Calculated properties

Ca6Ge2SO [C2/m]; MACE-MPA-0 (machine-learned potential) (remark: doubtful: the cell and its end members may not have kept one structure); ΔE_mix vs. Imma Ca3GeO and Imma Ca3GeS 41.62 meV atom⁻¹